RPBE//r²SCAN+rVV10 gives triethylaluminium adsorbed on pristine Ru(0001) (1.01 nm² supercell) (remark: not checked against measurements) an energy change on adsorption of the intact molecule (negative if bound) of -0.39 eV.
rev-vdW-DF2 predicts that CHCOH adsorbed on Rh(211) has a shortest interfacial C–Rh bond, adsorbate C to surface Rh of 2.06 Å, a length of the C–H bond in the adsorbed state of 1.10 Å, an internal C-C bond length of the adsorbate of 1.44 Å, a length of the C–O bond in the adsorbed state of 1.36 Å and a length of the O–H bond in the adsorbed state of 0.98 Å.
r²SCAN+rVV10 predicts that polar orthorhombic HfO2 (space group Pca2_1) with 12.5% of the cations replaced by Y and 12.5% by Ta (σ = 0, Hf24Y4Ta4O64 SQS (one configuration), homogeneous P reversal through P4_2/nmc) has a V‡ per cation site of 33.65 Å³ and a theoretical electronic band gap (at the transition state) of 4.31 eV.
transition-state theory on r²SCAN+rVV10 predicts that the reaction [CH3O3S]* + HfCp(NMe2)3 → NMe2* + [CH3O3S]Hf(C5H5)(NMe2)2* (HfCp(NMe2)3 = (cyclopentadienyl)tris(dimethylamido)hafnium) at a full inhibitor layer of methanesulfonic acid (bound by MeSO3H → CH3SO3* + ½ H2; 6.1 per nm²), less one molecule per cell, on pristine W(110) (cell footprint 1.48 nm², gas pressure set to 10 Pa) (remark: not checked against measurements; a lower path may exist; from a constrained structure, not a true saddle; the final products' energy is unknown; with estimated vibrations) has a lg(r_net / s⁻¹) per site, competing pathways excluded, T = 150 °C of -64.3, a lg(r_net / s⁻¹) per site, competing pathways excluded, T = 250 °C of -53.4 and a lg(r_net / s⁻¹) per site, competing pathways excluded, T = 350 °C of -45.9.
ωB97X-D3(BJ) gives the product complex of the gas-phase reaction RuCp2 + SiH(OSiH3)3 → RuHCp + Si(OSiH3)3(cyclo[CHCHCHCHCH]) (singlet; second reactant: a molecular model of a hydride; surface modeled: silica) a scissile Ru–C bond distance of 2.12 Å, a bond order (Mayer) of the Ru–C bond broken on going from reactants to products of 2.45, a scissile Si–H bond distance of 2.47 Å, a bond order (Mayer) of the Si–H bond broken on going from reactants to products of 0.03, a Ru–H separation for the bond created by the reaction of 1.58 Å and a ruthenium-hydrogen bond order from Mayer analysis for the bond that the reaction forms of 0.73.
r²SCAN+rVV10 gives an inhibitor layer of butyltrihydroxysilane (bound by Si(nBu)(OH)3 → SiC4H11O3* + ½ H2) on bare Mo(110) (1.54 nm² cell) (remark: this method missed its lab check on layers' densities and losses; its electronic state is in doubt) a mean reaction energy of the molecules added between 4.6 and 5.2 per nm² of -1.60 eV and a mean reaction energy of the molecules added between 5.2 and 5.9 per nm² of -0.69 eV.
HSE06 at r²SCAN's lattice gives F at an interstitial site (F_i) in alpha-quartz SiO2 (C1-symmetric defect with net charge 0) a bond length r(F–Si) in the defect centre of 1.609 Å.
PBEsol Born charges gives the cell's unreacted Si-H bonds (3, held in place) around the step N-H* + SiMe3(NMe2) → N-SiMe3* + HNMe2 on Si(100)-(2×1) with coadsorbed NH2 and H (one pair per dimer, all NH2 along one edge of the dimer row) (cell area 1.2 nm²) (remark: not checked against measurements; the product may have lower forms; rough, from few k-points) a sum of the infrared intensities of their stretching vibrations after the step, for light polarized along the surface normal of 44 km/mol.